Formula & Case & Theory & Remark & Thermochemical threshold energy at 0 K [eV] \\
\hline
dissociative electron capture by gaseous IrO2I to give IrOI + O⁻ & - & CCSD(T)//ωB97X-D3(BJ) & not checked against measurements; some of this molecule's thresholds have a large triples correction; includes a large, rough spin-orbit shift; a ground state's spin is unsure & 3.91 \\
electron-impact fragmentation of GeCl3(O2CH) gas into the cation GeCl2(O2CH)⁺ and the atomic anion Cl⁻ & - & B2GP-PLYP-D3(BJ)//ωB97X-D3(BJ) & not checked against measurements & 7.85 \\
gas-phase dissociative electron attachment e⁻ + CuCl(NCMe) → Cu(NCMe) + Cl⁻ & NCMe: acetonitrile & CCSD(T)//ωB97X-D3(BJ) & not checked against measurements & 1.67 \\
electron-impact fragmentation of ClCO gas into the cation CO⁺ and the atomic anion Cl⁻ & - & r²SCAN-D4//ωB97X-D3(BJ) & not checked against measurements & 11.05 \\